DFT results

Q: What does SevenNet-0 (machine-learned potential) give for monoclinic Hg2Cd3S2Te3 in Cm?
A: The cell volume per atom is 32 Å³/atom.